First-principles data

crystal, symmetry, system, functional, average electron effective mass [mₑ]
monoclinic PtHfS3Se, No. 6, "isolated sheet, 1 layer", HSE06+D3, 0.36